Crystal & Space group & Method & Mass density [g/cm³] & Energy relative to competing phases [meV per atom] & Cohesive energy E$_c$ [eV atom⁻¹] & Electronic DOS g(E$_F$) [per eV per atom] \\
\hline
HfCoGe$_2$ & No. 129 & r2SCAN & 10.07 & 38 & 5.15 & 0.40 \\